Simulation summary

Crystal & System & Functional & Remark & Result \\
\hline
low-density amorphous InGaZnO₄ (5.53 g/cm³) & O atom (neighbours Ga at 1.85 Å (which has 4 O), In at 2.08 Å (5 O), In at 2.09 Å (5 O)), quenched structure 3, no defects, broadening of 1 eV, energy axis shifted so the ZnO peak matches experiment & r2SCAN with half a core hole & not checked against measurements; a learned potential made the glass & absolute height of the 1st of 4 peaks in the oxygen K-edge absorption spectrum 0.98 Mb; maximum cross-section σ_max of O K-edge absorption peak 2 of 4 0.80 Mb; σ_abs at the 3rd of 4 O K-edge peaks 0.83 Mb; peak absorption cross section σ_peak at the oxygen K edge (4th peak out of 4) 0.64 Mb \\
amorphous In-Ga-Zn-O (In:Ga:Zn = 5:1:3) & O atom (neighbours In at 2.06 Å (which has 6 O), In at 2.07 Å (5 O), In at 2.08 Å (5 O)), quenched structure 3, no defects, broadening of 1 eV, energy axis shifted so the ZnO peak matches experiment & r2SCAN with half a core hole & not checked against measurements; a learned potential made the glass & absolute height of the 1st of 3 peaks in the oxygen K-edge absorption spectrum 0.72 Mb; maximum cross-section σ_max of O K-edge absorption peak 2 of 3 1.13 Mb; σ_abs at the 3rd of 3 O K-edge peaks 0.88 Mb \\